First-principles data

When the 180° domain wall on the (11$\bar{2}$0) plane in wurtzite Zn$_{0.750}$Be$_{0.250}$O (armchair inversion domain boundary, single random configuration of 240 sites) is calculated with r2SCAN+rVV10, the mean bond length of Zn (inside a domain) is 1.957 Å, the mean bond length of Be (inside a domain) is 1.702 Å, the mean bond length of Zn (at the wall) is 1.954 Å and the mean bond length of Be (at the wall) is 1.692 Å.